Crystal  Symmetry  System  Method  Average nearest-neighbour interatomic distance [Å]  Slab thickness between the outermost nuclei [Å]  Smallest interatomic separation [Å]
NbIrGe (010)  Pnma  5.9-Å-thick slab  DFT-PBE  2.517  4.622  2.410
Heusler MnCo2Sb  Fm-3m  (110) surface, 6.3 Å film  DFT-PBEsol  2.463  4.568  2.365
rock-salt silver monochloride (001)  -  16.3-Å-thick slab  DFT-r2SCAN  2.753  14.05  2.722
In2BAs3 (11-20)  P3m1  6.1-Å-thick slab  DFT-PBE  2.324  5.044  1.760